DFT results

When Hf in place of Zr at the 180° domain wall on (110) in polar orthorhombic (Pca21) Hf0.5Zr0.5O2 (with the tetragonal pattern reversed and the polar layers in register, cations ordered in planes that alternate along c, charge 0, defect at (0, 0.5, 0.5) of the non-polar parent's cell, one defect per 74 Å² of wall) is calculated with r2SCAN+rVV10, the shortest Hf bond length at the most stable site at the domain wall is 2.02 Å, the Bader partial charge of the hafnium atom at its most favorable site at the domain wall is 2.73 e, the minimum bond length at Hf in the domain where the defect is lowest in energy is 2.03 Å and the Bader atomic charge of Hf in the domain where it is most stable is 2.73 e.